How well do first-principles methods describe C49-TiSi2?

Resistivity at 300 K. Calculations give 17.19 μΩ cm with phonons alone in r2SCAN, at 300 K, 15.54 μΩ cm with DFT-PBEsol and 17.05 μΩ cm with DFT-r2SCAN. Experiment gives 60 μΩ cm (C49).

Density. Calculations give 4.07 g/cm³ with DFT-r2SCAN, 4.2 g/cm³ with HSEsol, 4.139 g/cm³ with DFT-PBEsol, 4.15 g/cm³ with revTPSS, 4.014 g/cm³ with DFT-PBE, 4.215 g/cm³ with DFT (LDA), 4.09 g/cm³ with r2SCAN+rVV10 and 4.04 g/cm³ with r2SCAN-L. In the lab it is 3.9 g/cm³ (C49) and 3.85 g/cm³ (C49, X-ray).

Band gap. Calculations give 0.00 eV with SCAN, 0.00 eV with DFT-PBE, 0.00 eV with DFT-HSE06, 0.00 eV with LAK, 0.00 eV with AM05, 0.00 eV with rev-vdW-DF2, 0.00 eV with LDA (VWN), 0.00 eV with PBEsol+DMFT, 0.00 eV with DFT-r2SCAN, 0.00 eV with BLYP, 0.00 eV with r2SCAN+D3(BJ)-ATM, 0.00 eV with vdW-DF2, 0.00 eV with DFT-PBEsol and 0.00 eV with DFT (LDA). Measurements give 0 eV (C49, metallic, no gap).